| Formula | Space group | System | Theory | Remark | Result |
|---|---|---|---|---|---|
| Si vacancy near the interface of HfO2/SiO2 on Si0.75Ge0.25(001) strained to Si | - | 1.7 Å into the Si0.75Ge0.25 from interface 1, the upper (001) face of Si0.75Ge0.25 against SiO2, at a site bonded to 1 Ge + 3 Si | HISS | one site in one model; one charge is only metastable; a nearby site is lower; a lower state of another sort isn't counted; includes a wider rearrangement of the stack; not converged with the cell's size; an unsure charge correction; the same calculation in HSE06 missed its lab check | transition level above valence band of Si0.75Ge0.25 (-2/-4) -0.25 eV |
| orthorhombic HfOsSi | Ima2 | r2SCAN-relaxed structure, c < a < b | LAK + Boltzmann transport with a constant mean free path | the same calculation in r2SCAN missed its lab check; so anisotropic that a polycrystal's value can lie far from the mean | ordinary weak-field Hall coefficient at 295 K (negative if electron-like) (field along a) 12.5 ×10⁻¹⁰ m³/C; ordinary weak-field Hall coefficient at 295 K (negative if electron-like) (field along b) 6.52 ×10⁻¹⁰ m³/C; ordinary weak-field Hall coefficient at 295 K (negative if electron-like) (field along c) -3.40 ×10⁻¹⁰ m³/C; ordinary weak-field Hall coefficient at 295 K (negative if electron-like) (averaged over directions) 5.22 ×10⁻¹⁰ m³/C |
| an isolated pair of neutral Rb and In atoms | - | lowest electronic state found, head-on collision, by centre-of-mass energy | scalar-relativistic PBE0 | not checked against measurements | distance of closest approach (at 1000 eV) 0.682 Å; distance of closest approach (at 3000 eV) 0.4796 Å |
| gas-phase dissociative electron attachment e⁻ + AcOEt → CH3CHOC(O)CH3 + H⁻ | - | parent molecule: ethyl acetate | ωB97M-V//ωB97X-D3(BJ) | not checked against measurements | thermochemical threshold energy at 0 K 3.34 eV |
| bare RuAl(110) | - | C atom (in C6H18N3Si; bonded to 3 H and N; one of 6 alike) of reacted SiH(NMe2)3 (split into C6H18N3Si (on Ru) and H (on Ru)), coverage 1.00 per nm² | PBEsol ΔSCF on r2SCAN+rVV10 geometries | not checked against measurements; other products may be lower; the hole is probably overscreened in this small cell; a charge-transfer final state, so the main line may lie higher | core-level C 1s binding-energy shift (relative to C bonded to 3 H and N in gaseous SiH(NMe2)3, after adding the adsorbate-free surface's work function) -0.45 eV |
| amorphous multicomponent oxide with In, Ga and Zn cations in a mole ratio of 2:1:1 | - | O atom (neighbours Zn at 1.93 Å (which has 4 O), In at 2.09 Å (4 O), In at 2.29 Å (5 O), Zn at 2.42 Å (5 O); 2.71 Å from the defect) at an O vacancy (charge +2; the missing O was bonded to 2 In and 1 Ga; nearest metals In at 2.2 Å, Ga at 2.7 Å, Zn at 2.7 Å, In at 2.7 Å and Zn at 3.0 Å), convolved with a 1 eV broadening function, energies calibrated on the observed peak of ZnO | r2SCAN with half a core hole | such values missed their lab check; a learned potential made the glass | peak energy of the O K-edge absorption (5th of 5 peaks) 545.2 eV |
| rutile TiO2 | P42/mnm | H on O's site, in the growth that favours it most, with chemical potentials relative to the elements of -0.71 eV for H and -3.71 eV for O | r2SCAN with HSE06 band edges + a polaron self-interaction correction | not checked against measurements | formation energy with Fermi level at valence band top (charge 0) 1.61 eV |
| amorphous multicomponent oxide with In, Ga and Zn cations in a mole ratio of 2:1:3 | - | O atom (of those within 4 Å) whose 1s level changes most at an O vacancy holding one H (charge -1; with two electrons trapped on metals) | HSE06 ΔSCF on r2SCAN geometries | not checked against measurements; a learned potential made the glass; without the cell's charged background, about 0.2 eV higher per unit of positive charge; some sites may ionize in a larger cell; some sites include a lasting rearrangement of the glass; most sites are probably less stable than at charge +1 | core-level O 1s binding-energy shift (relative to its element's mean in the defect-free film, mean over 6 sites) -0.27 eV; core-level O 1s binding-energy shift (relative to its element's mean in the defect-free film, lowest of 6 sites) -0.90 eV; core-level O 1s binding-energy shift (relative to its element's mean in the defect-free film, highest of 6 sites) 0.28 eV |
| bare Rh(111) | - | surface Rh atom (bonded to 9 Rh, and to C of the adsorbate; 0.1 Å above the adsorbate-free surface's top heavy atom) beside the adsorbed product of the step ZnEt2 → ZnEt* + Et*, coverage 1.01 per nm² | RPBE ΔSCF on r2SCAN+rVV10 geometries | its lab check passed, but had no case like this; the product may have lower forms | core-level Rh 3d5/2 binding energy (from the Fermi level, calibrated to one measured line) 307.07 eV; core-level Rh 3d5/2 binding-energy shift (relative to the substrate's own line) -0.15 eV |
| monoclinic (P21/c) ZrO2 with Y on 12.5% of the cation sites and Ta on 12.5% of the cation sites | - | stress-free, one quasi-random Zr24Y4Ta4O64 cell | r2SCAN+rVV10 | not checked against measurements | mean optical permittivity 4.88 |
| In-Ga-O in the amorphous phase (In:Ga at. ratio 3:1) | - | O atom (bonded to 1 In and 2 Ga; 3.42 Å from the defect) at interstitial H (charge +1; as a hydroxyl; nearest metals In at 2.7 Å, In at 2.8 Å, In at 2.8 Å, Ga at 3.0 Å and In at 3.2 Å) | HSE06 on r2SCAN geometries | such values missed their lab check; a learned potential made the glass; includes a lasting rearrangement of the glass | quadrupole coupling C_Q of ¹⁷O 4.89 MHz |
| amorphous Si2N2O | - | reaction Si-N + H2 → Si-H + H-N of one molecule with one Si-N bond, at one 1.77 Å bond picked for a low transition state, with the attacked Si bonded to 4 N, and the leaving N to 3 Si at angles of 120° and 132° to the bond | r2SCAN+rVV10 | barely checked against measurements; a learned potential made the glass; other bonds change too; probably about 0.2 eV too low, to judge by coupled cluster on molecules; the highest of 2 saddles | transition-state energy (relative to the free gas and the empty glass) 1.22 eV; activation barrier (from the molecule's lowest state beside the bond) 0.69 eV |
| clean (111) surface of copper | - | reaction [CH3O3S]* + HfCp(NMe2)3 → NMe2* + [CH3O3S]Hf(C5H5)(NMe2)2 (HfCp(NMe2)3 = (cyclopentadienyl)tris(dimethylamido)hafnium) at a full inhibitor layer of methanesulfonic acid (bound by MeSO3H → CH3SO3* + ½ H2; 5.4 per nm²), supercell area of 1.48 nm² | rev-vdW-DF2//r2SCAN+rVV10 | not checked against measurements; a surface atom is drawn up, over an unknown barrier; the reference layer relaxed to a lower form | reaction energy (from the separated reactants to the adsorbed products) -0.06 eV; reaction energy (from the separated reactants to the separated products) 0.52 eV |
| a-Si3N4 with an areal density of 4.3 per nm² for NH2 and 4.3 per nm² for NH | - | reaction [C4H10O3Si]H* + HfCp(NMe2)3 → [C4H10O3Si]Hf(C5H5)(NMe2)2* + HNMe2 (HfCp(NMe2)3 = (cyclopentadienyl)tris(dimethylamido)hafnium) at a full inhibitor layer of butyltrihydroxysilane (bound by Si(nBu)(OH)3 + NH2* → SiC4H11O3* + NH3; 3.4 per nm²), supercell area of 1.16 nm² | r2SCAN+rVV10 | not checked against measurements; its edge-sharing tetrahedra may be unusually reactive; one patch of a glass that a learned potential made; the slab has a lower form | reaction energy (from the separated reactants to the adsorbed products) -0.53 eV |
| gaseous Ga(iPr)2 | - | name: diisopropylgallium | ωB97X-D3(BJ) | - | Ga-C distance (center to ligand) 2.021 Å; C-Ga-C angle 116 degrees |
| gas-phase abstraction Ru(C2H5)Cp(CO)2 + H → Ru(CH3CH)Cp(CO)2 + H2 | - | - | PW6B95-D3(BJ)//ωB97X-D3(BJ) | the same calculation in ωB97M-V missed its lab check on transition metals' reaction enthalpies | reaction enthalpy at 298 K -31.7 kJ/mol |